With LDA, we obtain for a bilayer of α-In2Se3-type Al2Te3 (fourfold side down) on α-In2Se3-type Al2Te3 (fourfold side up) in AcBbA CbBaC stacking (stacking listed bottom to top, anions in uppercase) (remark: not checked against measurements) an energy relative to AcBbA BaAcB stacking of -4.44 meV per unit cell, an interlayer distance between facing atomic planes of 3.324 Å, an in-plane rigid-layer mode frequency of 13.2 cm⁻¹ and a rigid-layer breathing mode frequency of 20.7 cm⁻¹. With r2SCAN-D4//ωB97X-D3(BJ), we obtain for the gas-phase dissociative electron attachment e⁻ + Zr(GeH3)(NMe2)3 → Zr(GeH3)(NMe2)2 + NMe2⁻ (remark: not checked against measurements) a thermochemical onset at 0 K of 3.38 eV. Calculations on the reaction GeH3CH3(g) → GeH2CH3* + H* (dissociative adsorption) at neighbouring atoms of two dimers in one row (bare Si and bare Si) on otherwise H-terminated Si(001)-(2×1) (A = 2.36 nm² per surface cell) with r2SCAN+rVV10 yield a Ge-Si bond length of the newly formed bond in the product of 2.38 Å and a H-Si bond length of the newly formed bond in the product of 1.49 Å. With rev-vdW-DF2//r2SCAN+rVV10, we obtain for the etch step (*N)SiF3 + HF(g) → *NH + SiF4(g) (HF breaking the last Si-N back bond, with a neighbouring group of the surface as the proton's relay; once the site has reacted with 2 HF) on β-Si3N4(0001) with 6.0 × 10¹⁴ OH/cm² and 6.0 × 10¹⁴ NH/cm² (simulation cell of 1.50 nm²) (remark: not checked against measurements; a better way to the gas may need less; the surface is metastable, as it has a lower form) a desorption energy E_des of the volatile product of 0.33 eV. With PBEsol, we obtain for the band of the rock of CH3 bonded to three Ru (2 modes per cell) at the reacting site after the step NMe2* → NMe* + CH3* (earlier: NMe2 is adsorbed alone) on bare (0001)-oriented Ru (in-plane cell area of 1.0 nm²) (remark: such values missed their lab check in r2SCAN+rVV10; the product may have lower forms) an intensity-weighted centroid of the harmonic frequencies of 437 cm⁻¹. With r2SCAN, we obtain for tin-doped α-Ga2O3 (R-3c), 6.25% Ga-site substitution, 2.6×10²¹ cm⁻³ (neutral dopants in a periodic supercell, undoped r2SCAN lattice parameters, without SOC) (remark: the same calculation in HSE06 missed its lab check) an optical effective mass of the undoped host in the rigid-band approximation at the same electron concentration of 0.538 m₀ and an unscreened plasmon energy of the undoped host at matched electron density in the rigid-band approximation (RBA) of 2.58 eV. With HSE06 on r2SCAN geometries, we obtain for a Ga atom (bonded to 4 O; 3.08 Å from the defect) at interstitial H (charge -1; as a hydroxyl; nearest metals Zn at 2.4 Å, Zn at 2.4 Å, Ga at 2.6 Å, In at 2.7 Å and Ga at 3.0 Å) in amorphous oxide with a metal composition of In:Ga:Zn = 1:3:6 (remark: such values missed their lab check; a learned potential made the glass; metals trap two of the electrons, and in HSE06 such forms are almost never as stable as charge +1; includes a lasting rearrangement of the glass; the sign means little, as η is near 1) a ⁷¹Ga quadrupole coupling constant (C_Q) of 17.0 MHz. Calculations on a Zn atom (bonded to 4 O; 2.99 Å from the defect) at interstitial H (charge -1; as a hydroxyl; nearest metals Zn at 2.4 Å, Zn at 2.5 Å, Zn at 2.7 Å, Zn at 2.8 Å and Zn at 2.8 Å) in amorphous In-Zn oxide (In:Zn = 1:5) with LAK on r2SCAN geometries (remark: such values missed their lab check; a learned potential made the glass; it may ionize in a larger cell; metals trap two of the electrons, and in HSE06 such forms are almost never as stable as charge +1; the sign means little, as η is near 1) yield a nuclear quadrupole coupling constant C_Q of ⁶⁷Zn of 16.6 MHz. With ωB97M-V//ωB97X-D3(BJ), we obtain for the gas-phase dissociative electron attachment e⁻ + LaH(tBu)2 → La(tBu)2⁻ (rearranged) + H (remark: not checked against measurements) a thermochemical onset at 0 K of 2.41 eV. Calculations on the band of the antisymmetric C-H stretch of CH3 bonded to O (2 modes per cell) at the reacting site before the step OMe* → H2C=O* + H* (earlier: OMe is adsorbed alone) on bare (110)-oriented Mo (in-plane cell area of 1.1 nm²) with PBEsol (remark: such values missed their lab check in r2SCAN+rVV10) yield an intensity-weighted centroid of the harmonic frequencies of 3028 cm⁻¹. With r2SCAN, we obtain for cadmium diffusing by the vacancy mechanism in Hf in P6_3/mmc (substitutional on the Hf site, paired with V_Hf) (remark: not checked against measurements) an Em in the (001) plane of 1.05 eV, an upper limit on the migration energy for diffusion in all three dimensions of 1.13 eV, a peak energy of the highest impurity–vacancy exchange step, measured from the most strongly bound impurity–vacancy pair of 1.05 eV and a solute–vacancy binding energy (positive = attractive) of 0.10 eV. With PBEsol on HSE06 geometries, we obtain for tantalum at an interstitial site (Ta_i) in corundum (Al2O3) (charge +2, spin 1/2, about Ci symmetry, nucleus: Al with 6 O at 1.80 to 2.00 Å, 2.91 Å from the atom with the most spin, mean of 2 alike) (remark: this charge is never the stable one) a Voronoi spin population of the atom of 0.004 electrons. Calculations on the binding of C2H6O7P2²⁻ to [Mn(H2O)6]³⁺ in water to give [Mn(C2H6O7P2)(H2O)4]⁺ and 2 H2O (ligand, in any protonation state: 1-hydroxyethane-1,1-diphosphonate) with ωB97M-V/C-PCM//B3LYP-D4 with no outer waters (remark: the same calculation in ωB97M-V/SMD missed its lab check) yield a log10 of the complex formation constant at 25 °C of 45.0. With HISS, we obtain for carbon at the sulfur position (CS) in molybdenite (MoS2) in P6_3/mmc (N↑ − N↓ equivalent to 0 μB at q = 0 and 1 μB at q = -1) a mass-weighted displacement ΔQ between charge states 0 and -1 of 1.85 amu^½ Å and a peak atomic displacement for the 0/-1 charge-state pair of 0.25 Å. With HSE06 on r2SCAN geometries, we obtain for an O atom (bonded to 2 In and 1 Zn at 1.92 to 2.14 Å) in amorphous oxide with a metal composition of In:Ga:Zn = 2:1:2 (quenched, defect-free, sample ID 6) (remark: such values missed their lab check; a learned potential made the glass) a ¹⁷O QCC (C_Q) of 4.73 MHz. With RPBE-D3//r2SCAN+rVV10, we obtain for PH3 adsorption on AlN(0001) covered by OH on 0.75 and H2O on 0.25 of the top Al atoms (1.00 intact molecules per nm²) (remark: not checked against measurements; the slab has an unscreened polarization field; the surface is metastable, as it has a lower form) an E_slab+ads − E_slab − E_ads,free of -0.20 eV.